| compound | symmetry | case | method | remark | computed band gap Eg [eV] |
|---|---|---|---|---|---|
| Au1 Cu2 Sn4 | - | thin (0001)-oriented layer, about 9 Å thick (on the ordered crystal's own axes) | r2SCAN | - | 0.00 |
| (100) Cs1 K1 S1 surface | P4/nmm, no. 129 | 15.1 Å film | PBEsol | - | 1.86 |
| orthorhombic perovskite scandium chromite | - | - | PBEsol | not the ground state | 1.07 |
| ordered Cd₀.₂Hg₀.₈Se | I4̄, no. 82 | - | BEEF-vdW | - | 0.00 |
| Ag7Zn2Ga2 | Imm2 | - | PBEsol | - | 0.00 |
| Cl2 Si1 Sr3 | Immm, no. 71 | - | HISS | - | 0.75 |
| (100) Ca1 Mg1 Sb2 surface | Pmmn, no. 59 | 8.7 Å film | HISS | - | 0.53 |
| (110) Cl6 K1 V1 surface | F4̄3m, no. 216 | 10.2 Å film | HSE06 | - | 2.04 |